| Crystal | Case | Method | Longitudinal sound speed along c at open circuit [km/s] |
|---|---|---|---|
| wurtzite AlN alloyed with Zn and Ta at 4.17% and 2.08% of the cation sites, respectively | zero pressure, one Al45Zn2TaN48 SQS | PBEsol | 10.07 |